RS-DDH run on Al5P2As3 (I-4m2, #119), 2 GPa finished: 589 nm reflectivity = 23.85 %, real part of the complex refractive index at 589 nm = 2.909, extinction coefficient at 589 nm = 0.000, real part of the complex refractive index at 193 nm = 2.103, extinction coefficient at 193 nm = 3.089
DFT-r2SCAN run on NdScOS2 (P4/nmm, #129) finished: calculated energy gap = 0.0 eV
DFT-PBEsol run on VAu5Ag2 (I4/mmm, #139) finished: speed of sound (longitudinal, polycrystalline) = 3.637 km/s, aggregate shear-wave velocity VS = 1.590 km/s, Debye temperature derived from elastic moduli = 209.6 K
DFT-HSE06 run on Pd5Mg (C2/m, #12) finished: heat of formation = -0.4 eV atom⁻¹
DFT-PBEsol run on Nb5W4Cr (P4/mmm) (remark: without LO-TO splitting) finished: highest phonon wavenumber at q = 0 (without LO–TO splitting) = 269 cm^-1
DFT-PBEsol run on Cd7S5SeTe (R3m), at 6 GPa finished: mean density of states in a window of roughly ±0.4 eV centred on EF = 0.130 states/eV per atom
DFT-PBEsol run on Mg5B3O9F (Cm, #8) finished: calculated energy gap = 4.2 eV
r²SCAN+D3(BJ) run on HfSSe (C2/m, #12), 1.5 GPa finished: reciprocal of the direction-averaged inverse hole effective mass = 0.535 m_e
PET-OMat-S (machine-learned potential) run on TaAu2Pd (Pmmn, #59) finished: atomic volume = 17 Å3/atom
N12 run on ScPo (P63/mmc) finished: mean density of states in a window of roughly ±0.2 eV centred on EF = 1.018 states/eV per atom
SevenNet-0 (machine-learned potential) run on Ni2CoPb (F-43m, #216) finished: heat of formation = 0.3 eV atom⁻¹
DFT-PBEsol run on Rb3PoF (Pm-3m, #221) finished: me* = 0.19 m_e
DFT-r2SCAN run on Ba6Cu5O15 (R32, #155) finished: heat of formation = -1.7 eV atom⁻¹
MS0 run on SrPdBr6 (R-3, #148) (remark: doubtful) finished: reciprocal of the direction-averaged inverse hole effective mass = 6.416 m_e
DFT-r2SCAN run on HgZnS2 (R3m, #160) finished: atomic volume = 23 Å3/atom
DFT-r2SCAN run on Ca3Cu7MgZn (R-3m, #166), R-3m site ordering, fraction of unlike pairs = 0% finished: heat of formation = -0.1 eV atom⁻¹
PET-OMat-S (machine-learned potential) run on InGaS3 (P61, #169), uniaxial strain ε = -1.5% along [0001] finished: atomic volume = 25 Å3/atom
DFT-r2SCAN run on hexagonal Pd2Si, uniaxial strain ε = +0.75% along [11-20] finished: a-axis lattice constant = 6.475 Å, length of lattice vector c = 3.483 Å, ρ_calc = 9.447 g/cm3, mean nearest-neighbour (NN) spacing = 2.463 Å, smallest first-neighbour distance of palladium = 2.413 Å, longest Pd bond length in the first coordination shell = 2.851 Å; vs lab value: unstrained Pd2Si (Fe2P type (C22), P-62m): a = 6.497 Å (Pd-rich limit); unstrained Pd2Si (hexagonal, large cell, P-62m): density 9.46 g/cm³
DFT-HSE06 run on VNiGa (P63/mmc, #194) finished: heat of formation = -0.3 eV atom⁻¹
DFT (LDA) run on Mg2GaN (R-3m) finished: Debye temperature derived from elastic moduli = 430.0 K
r²SCAN+rVV10 run on InAlS2 (Ima2, #46) finished: reciprocal of the direction-averaged inverse hole effective mass = 0.534 m_e, energy per atom referenced to the I4/mcm structure = 74.81 meV per atom
DFT-HSE06 run on Sc4AsSb2Bi (P2/m, #10) finished: mean density of states in a window of roughly ±0.2 eV centred on EF = 0.105 states/eV per atom
LDA (VWN) run on Sc5Pt4Sn (P4/mmm, #123), uniaxial strain ε = +2.4% along [100] finished: mean density of states in a window of roughly ±0.2 eV centred on EF = 0.682 states/eV per atom
OFR2 run on Rh (Fm-3m), +1% biaxial strain in the (110) plane finished: mean density of states in a window of roughly ±0.2 eV centred on EF = 1.327 states/eV per atom, mean magnitude of the group velocity on the Fermi surface = 6.019 10⁵ m/s, E(ε) − E(0) = 4.757 meV per atom, average in-plane stress (tensile positive) = 5.955 GPa